Formula, Symmetry, Case, expt., Method, Remark, Result
Ag2InGaSeTe3, P1, -, -, HSE06, -, lattice constant a 6.336 Å; lattice constant b 6.397 Å; c-axis length 7.551 Å; calculated density 5.772 g/cm^3; mean nearest-neighbor separation 2.603 Å; shortest Ga nearest-neighbour distance 2.448 Å
MnCo2Pd, "P4mm, #99", -, -, AM05+SOC, -, net magnetic moment μ 1.82 μ_B/atom
rock-salt CdS, "Fm-3m, #225", (111) plane strained biaxially by +2%, "unstrained CdS (hexagonal, P63mc): band gap = 2.42 eV", rSCAN, -, computed band-gap energy 0.50 eV
2H-CrS2, P63/mmc, +3.6% shear strain between [11-20] and [0001], -, r2SCAN+D3(BJ), -, energy difference ΔE with respect to the unstrained lattice 0.520 meV/atom; shear stress 0.262 GPa
Rb2HfClBr5, I4mm, -, -, PET-OMAD-S (machine-learned potential), -, V/N 32.4 A^3/atom
ordered Mg0.8Zn0.2O, "R-3m, #166", P = 6 GPa, -, AM05, -, computed band-gap energy 3.61 eV
Sn3GeS2Se6, "P3m1, #156", (0001) plane strained biaxially by -1.6%, -, r2SCAN+D3(BJ), -, energy difference ΔE with respect to the unstrained lattice 5.983 meV/atom; half-trace of the in-plane stress tensor (compression negative) -2.493 GPa
NbNiGe, "I4/mmm, #139", -, -, PBEsol, without LO-TO splitting, highest-frequency Γ mode without LO–TO splitting 304 cm⁻¹
MgCd3Se2Te2, Cmm2, -, -, r²SCAN, -, V/N 31.4 A^3/atom
SrCo2In2, "I4/mmm, #139", -, -, r2SCAN-L, -, electronic DOS in a window of about ±0.2 eV centered on the Fermi energy 0.482 states/eV per atom
CsTiO6Cl, P312, -, -, LDA, -, "orientationally averaged electronic relative permittivity εr,∞ 4.029; direction-averaged n(0) 2.007"
BaPbS2, "Pm, #6", -, -, PBEsol, -, V/N 29.3 A^3/atom